DFT results

* ordered CdS0.25Se0.5Te0.25 (Pmm2), uniaxially strained by +2% along [010]: PBEsol lattice parameter a 4.346 angstrom, b-axis length 4.430 angstrom, lattice parameter c 11.99 angstrom, ρ_calc 5.517 g/cm3, mean nearest-neighbour (NN) spacing 2.631 angstrom, minimum distance from Se to its nearest neighbors 2.641 angstrom
* stannite Cu2CdSiTe4, under an applied pressure of 8 GPa: PBEsol (remark: without LO-TO splitting) ω_max(Γ) 405 cm⁻¹